At the r2SCAN level, a substitutional Mn impurity at the Zn site (MnZn) in zinc-blende ZnSe shows a Bader charge on Mn for defect charge state q = 0 of 1.13 e. According to rev-vdW-DF2//r2SCAN+rVV10, the reaction O-Sc(C5H5)2* + O3 → O-Sc(C5H5)(C5H5O3)* (oxidant's insertion; following O-H* + ScCp3 → O-Sc(C5H5)2* + CpH; the grafted Sc is bonded to one O and one OH of the surface) on hydroxylated α-cristobalite SiO₂(101) with 4.9 single silanols per nm² (surface cell area 1.63 nm²) (remark: not checked against measurements) has an adsorption energy before reaction (negative if bound) of -0.66 eV, an energy of the product relative to the separated reactants of -1.04 eV and an E(product, best site found) − E(separated reactants) of -1.15 eV. According to r2SCAN on an unrelaxed geometry taken from a crystal, gaseous Hf(C9H16NO2)2(NEt2)2 (C9H16NO2 has SMILES COCCCN=C(C)C=C(C)[O-]) (from the crystal with space group C2/c, Z = 2 per primitive cell, hypothetical packing taken from the Zr analogue) has a S = 1 state energy relative to S = 0 of 254 kJ/mol. At the optB88-vdW//rev-vdW-DF2 level, the reaction Rh(EtCp)(cod)* → Rh(EtCp)* + cod* on Rh(111) precovered with 7.6 O per nm² (1.57 nm² cell, cod: 1,5-cyclooctadiene) (remark: the same calculation in rev-vdW-DF2 missed its lab check on clean surfaces' barriers; includes a transfer of charge that depends on the cell, and is probably overstated; the layer has a lower arrangement that the search missed; the search may have missed a lower arrangement of the layer; the path may rise further; only an estimate, as no saddle converged) shows a reaction barrier measured from the adsorbed reactant of 1.31 eV. According to PBEsol, polar orthorhombic (Pca21) HfO2 with Sc on 12.5% of the cation sites and compensating vacancies on 3.12% of the O sites ((111) film at 0% biaxial strain, one quasi-random Hf28Sc4O62 cell, uniform polarization reversal through the tetragonal structure) (remark: not checked against measurements; the tetragonal structure is distorted) has a transition-state energy for polarization switching, relative to the initial polar state of 48.7 meV per formula unit, a reaction energy of polarization switching, E_final − E_initial, without dopant rearrangement of 23.6 meV per formula unit and a Psp (half the switching charge along c) of 43.8 μC/cm². At the optB86b-vdW level, a bilayer of WSiGeN4 (N-Si-N-W-N-Ge-N from the bottom) on MoSi2N4 sliding from AbBcBbA BcCaCcB to AbBcBbA CaAbAaC stacking (sites lettered from the bottom, anions in capitals, strained to a common lattice) (remark: not checked against measurements) shows a lattice constant a of 2.929 angstrom, a change in electrostatic potential difference across the slab (vacuum above minus vacuum below) of -304.7 mV, a half the magnitude of the change in 2D out-of-plane polarization on switching of 1.349 pC/m and a peak interlayer shear stress (out of AbBcBbA CaAbAaC stacking) of 497 MPa. At the DD-PBE0 on HSE06 geometries level, the Sc–H complex (Sc_Zr–Hᵢ) in monoclinic zirconia (charge -1, spin 1/2, about C1 symmetry, nucleus: Sc with 7 O at 2.09 to 2.23 Å and 1 H at 2.27 Å, part of the defect, 4.18 Å from the atom with the most spin) (remark: this charge is never the stable one) shows a local spin population from Voronoi analysis of 0.006 electrons. At the PBEsol level, a (111) superlattice of perovskite SrZrO3 and BaZrO3 (1 and 1 cation planes in turn, stress-free, space group Pmn21, pseudocubic axes a ≤ b ≤ c) (remark: the same calculation in PBEsol on the r2SCAN+rVV10 structure missed its lab check) shows a clamped-ion permittivity ε∞,a of 4.80, an electronic dielectric constant ε∞ along b of 4.82 and an ε∞ (E ∥ c) of 4.82. At the PBEsol level, Hf at the (10-12)[1-210] symmetric tilt grain boundary in hcp Ru (one solute atom per 0.69 nm²) (remark: only its sign in r2SCAN was checked against measurements) shows a Rice-Wang ΔW_sep per solute, no solute migration to a better surface site after cleavage (< 0 embrittling) of -0.12 eV. At the rev-vdW-DF2 level, the cleavage of adsorbed SiH₃CH₃ to adsorbed SiH₂CH₃ plus adsorbed H on Ru/Si-terminated CsCl-type RuSi(110) precovered to 8.2 CH₃ per nm² (0.97 nm² surface supercell) (remark: not checked against measurements; the surface itself rearranges; the layer rearranges into a higher form than its reference, and a lower one may exist) shows an energy change of the surface reaction, each species adsorbed on its own of -0.26 eV. According to RPBE + harmonic transition-state theory on rescaled rev-vdW-DF2 geometries and vibrations, subsurface H migration toward the (111) surface of Pt (weakest-bound adatom at 10.6 H/nm² coverage (5 per cell), other adatoms staying on the surface, most stable site within 2.15 Å below the surface → most stable surface site, tunneling neglected) (remark: not checked against measurements) has a common logarithm of the first-order rate constant (s⁻¹) at 200 °C of 11.5, a common logarithm of the first-order rate constant (s⁻¹) at 300 °C of 11.8 and a common logarithm of the first-order rate constant (s⁻¹) at 400 °C of 12.0. At the rev-vdW-DF2 level, the reaction C2H2* → 2 CH* on Al-terminated θ-CuAl2(001) precovered with 5.5 N per nm² (1.46 nm² cell) (remark: this method missed its lab check on clean surfaces' barriers; the surface itself rearranges; the barrier may be too high, as the path starts above the reactants' lowest state; the layer rearranges into a higher form than its reference, and a lower one may exist) shows a reverse reaction barrier with respect to separately adsorbed products of 2.26 eV. At the r2SCAN-D4//ωB97X-D3(BJ) level, the gas-phase dissociative electron attachment e⁻ + Y(allyl)3 → Y(allyl)2 + allyl⁻ (remark: not checked against measurements) shows an Eth (thermochemical, 0 K) of 2.63 eV. At the r2SCAN+rVV10 level, a surface N atom (bonded to 3 H and Hf; donating an H bond to O; 0.9 Å above the adsorbate-free surface's top heavy atom) beside reacted HCOOH (split into CHO2 (on Hf) and H (on N)) on aminated m-HfO₂(001) with 3.8 bridging NH₂/nm² and 3.8 bridging OH/nm² (0.95 nm⁻² coverage) (remark: the surface is metastable, as it has a lower form; other products may be lower) shows a minimum N–H bond length of 1.01 angstrom, a maximum bond distance r_max(N–H) of 1.02 angstrom, a d(N–Hf) of 2.41 angstrom and a r(H···O) as hydrogen-bond donor of 2.25 angstrom. At the DD-r2SCAN level, a substitutional C impurity at the La site (CLa) in hexagonal lanthanum oxide [No. 164] (total magnetic moment 2 μB for q = +3 and 1 μB for q = +2) (remark: the same atoms are lower as another defect) shows an offset ΔQ of the potential energy curve minima for charge states +3 and +2 of 3.67 amu^½ Å and a largest shift in atomic position between the relaxed +3 and +2 charge states of 0.26 angstrom. At the HSE06 level, a substitutional B impurity at the O site (BO) in ordered Mg₀.₅Zn₀.₅O [No. 26] (ordered alloy, Wyckoff position 2a, neighbors: 2 Mg + 2 Zn, mean distance 1.98 Å, elemental reservoirs) (remark: an unsure finite-size correction; not checked against measurements) shows an E_f(q = +5, EF = E_VBM) of -4.43 eV. At the HSE06 level, N on P's site next to a vacancy of P in zinc-blende InP [F-43m] (charge 0, spin 1/2, about C1 symmetry, nucleus: N with 4 In at 2.22 to 2.25 Å, part of the defect, 2.25 Å from the atom with the most spin) (remark: this charge is never the stable one) shows a smallest-magnitude principal value of the ¹⁴N hyperfine tensor of 44.2 MHz, a principal component of A(¹⁴N) with the second-largest magnitude of 44.4 MHz, a largest-magnitude principal value of the ¹⁴N hyperfine tensor of 54.8 MHz and a part of the ¹⁴N hyperfine constant a_iso due to core-electron spin polarization of -2.90 MHz. According to PBEsol ΔSCF on r2SCAN+rVV10 geometries, a C atom (in a molecule with no bond to the surface; bonded to H and 2 C; one of 3 alike) of intact adsorbed Ir(acac)3 on α-Al₂O₃ (0001) (hydroxylated, bridging OH: 15.3 nm⁻²) (0.73 nm⁻² coverage) (remark: its lab check passed, but had no case like this) has a BE(C 1s) relative to E_vac of the surface prior to adsorption (single-line experimental calibration) of 288.76 eV. At the TASK on r2SCAN geometries level, heavily selenium-doped In₂O₃ (Ia-3) with 4.17% oxygen-site substitution (1.9×10²¹ cm⁻³) (neutral dopants in a periodic supercell, undoped r2SCAN lattice parameters, without SOC) (remark: not checked against measurements) shows a calculated mean energy of the Se p level in the gap above the valence band edge of 0.52 eV, a calculated bottom of the Se p level in the gap, above the valence band edge of 0.14 eV, a calculated top of the in-gap Se p band, measured from the valence band maximum of 0.83 eV, an electron filling of the selenium p level in the bandgap of 100 % and a share on Se of the Se p level in the gap of 28 %. According to binary-encounter-Bethe (BEB) theory on G0W0 levels//ωB97X-D3(BJ), gaseous SnCl2(OMe) (name: dichloro(methoxo)tin) (remark: this method missed its lab check) has a maximum total electron-impact ionization cross section of 15.4 Å². According to r2SCAN, F at the coincidence interface of Cu(111) with Ta-terminated trigonal Ta2N(0001) (one solute atom per 0.72 nm², matched at 13:9 surface cells, rotated by 13.9°, Ta2N strained by -1.2% and -1.2%) (remark: not checked against measurements; an idealized interface, with no sites tried inside the Ta2N) has a lowest segregation energy, referenced to a substitutional site in bulk Cu (negative values favour segregation) of -1.18 eV. At the PBEsol on HSE06 geometries level, a substitutional As impurity at the Ga site (AsGa) in monoclinic gallium oxide (charge +1, spin 1/2, on the Ga site with 4 O at a mean 1.84 Å, about Cs symmetry, nucleus: As with 4 O at 1.77 to 1.92 Å, part of the defect and with the most spin) (remark: this charge is never the stable one; the isotropic part lacks core polarization; in a test radical the isotropic part was over 25% off the all-electron value) shows a ⁷⁵As isotropic hfcc of 4232 MHz and a ⁷⁵As dipolar hyperfine coupling A_dip (A∥ = A_iso + 2A_dip) of 41.6 MHz. At the ωB97M-V/C-PCM//B3LYP-D4 level, HCl-induced cleavage of the In-O bond in the In(OH)₂(H₂O)-OGa(OH)₂(H₂O) cluster model of an In, Ga, Zn or Sn oxide (e.g. IGZO or ITO), in aqueous solution (via initial addition of the incoming ligand to the metal, 1 M etchant as a preformed complex, 3 added explicit waters) (remark: this method missed its lab check; the change with temperature is unreliable; the metal has fewer neighbors than in many solids, so may react far more easily than its film; the metal may hold too few waters; ωB97M-V's barriers on metals are below measured ones; forms with a further bridge, which can be much lower, were left out) shows a log10 k (Eyring, per bond, k in s⁻¹, 80 °C, 1 M preassociated etchant) of 6.5. At the HSE06 level, an N dangling bond (backed by two Si and one Ga) with added F near the interface of Si3N4 on the polar faces of Al0.25Ga0.75N (1.1 Å into the amorphous Si3N4 from interface 1, the metal face, (0001), of Al0.25Ga0.75N against Si3N4) (remark: one site in one model; the site was built around H, so may be tight; a lower structure may be missing; the passivant also bonds to other atoms; not checked against measurements) shows an Eb,F (positive if bound) w.r.t. interstitial F 4.7 Å into amorphous Si₃N₄ at EF = EV(Al₀.₂₅Ga₀.₇₅N) of -0.47 eV. At the r2SCAN ΔSCF level, the O atom (of those within 4 Å) whose 1s level changes most at an O vacancy (charge +2) in amorphous indium gallium zinc oxide with an atomic ratio of In:Ga:Zn = 10:1:1 (remark: not checked against measurements; a learned potential made the glass; some sites aren't minima in HSE06; some sites include a lasting rearrangement of the glass) shows a 1σ scatter in ΔEB(O 1s) over 33 sites of 0.41 eV. According to r2SCAN, a substitutional W impurity at the Al site (WAl) in rhombohedral lanthanum aluminate [No. 167] (remark: the spin is unsure) has a local magnetic moment on the W atom in charge state +1, within its PAW sphere of 1.49 μB, a local magnetic moment on the W atom in charge state 0, within its PAW sphere of 2.17 μB and a local magnetic moment on the W atom in charge state -1, within its PAW sphere of 1.49 μB. At the r2SCAN with a full core hole level, an O atom (neighbours Zn at 2.02 Å (which has 4 O), Ga at 2.07 Å (5 O), Zn at 2.10 Å (4 O), In at 2.21 Å (5 O); 3.83 Å from the defect) at an O vacancy (charge +2; the missing O was bonded to 4 Zn; nearest metals Zn at 2.0 Å, Zn at 2.1 Å, Zn at 2.1 Å, Zn at 2.3 Å and Ga at 3.3 Å) in amorphous indium gallium zinc oxide with an atomic ratio of In:Ga:Zn = 5:1:6 (remark: such values missed their lab check; a learned potential made the glass) shows an O K-edge absorption onset shift relative to the same atom without the defect of -0.73 eV and a centre-of-gravity shift of the O K-edge absorption spectrum with respect to the same atom in the defect-free cell of 0.37 eV. At the r2SCAN-D4//ωB97X-D3(BJ) level, the gas-phase dissociative ionization e⁻ + La(NH2)(OEt)2 → La(OEt)2 + NH2⁺ + 2 e⁻ (remark: not checked against measurements) shows an Eth (thermochemical, 0 K) of 14.71 eV. According to LDA, a parallel bilayer of MoSi2N4 in AbBcBbA AbBcBbA stacking (out-of-plane pressure of 1 GPa, stacking labeled bottom to top, anions in uppercase) (remark: not checked against measurements) has an energy (enthalpy) relative to AbBcBbA BcCaCcB stacking of 66.16 meV per unit cell and an interlayer separation measured between the facing planes of atoms of 3.394 angstrom. According to r2SCAN+rVV10//rev-vdW-DF2, the reaction Ir(C2H4)2(acac)* → Ir(CH3C(O)CC(CH3)O)(C2H4)2* + H* on Ir(211) precovered with 7.7 NH per nm² (1.82 nm² cell, acac: acetylacetonate) (remark: the same calculation in rev-vdW-DF2 missed its lab check on clean surfaces' barriers; the barrier may be far too high, as the path may not begin at the reactant's lowest pose) has a reaction barrier measured from the adsorbed reactant of 1.49 eV and an ETS relative to the gas-phase reactant of -0.28 eV. According to G0W0@ωB97X-D3(BJ)//ωB97X-D3(BJ), gaseous TaCl4(StBu) (name: (tert-butanethiolato)tetrachlorotantalum) (remark: not checked against measurements) has a binding energy of occupied level 1, counted from the highest, with levels of like energy grouped of 9.9 eV, a binding energy of occupied level 2, counted from the highest, with levels of like energy grouped of 10.4 eV, a binding energy of occupied level 3, counted from the highest, with levels of like energy grouped of 11.1 eV, a binding energy of occupied level 4, counted from the highest, with levels of like energy grouped of 11.3 eV, a binding energy of occupied level 5, counted from the highest, with levels of like energy grouped of 11.6 eV and a binding energy of occupied level 6, counted from the highest, with levels of like energy grouped of 12.3 eV. At the r2SCAN level, an In atom (bonded to 4 O; 3.34 Å from the defect) at an O vacancy (charge 0; the missing O was bonded to 3 Ga; nearest metals Ga at 2.2 Å, Ga at 2.3 Å, Ga at 2.3 Å, Zn at 2.8 Å and Ga at 3.1 Å) in amorphous indium gallium zinc oxide with an atomic ratio of In:Ga:Zn = 1:4:1 (remark: not checked against measurements; a learned potential made the glass; includes a lasting rearrangement of the glass; with the core hole its sign may differ) shows an initial-state contribution to the In 1s binding energy shift from the average over In atoms in the defect-free film of 0.17 eV and an In 1s binding energy shift without final-state effects, relative to the same atom in the absence of the defect of -0.24 eV.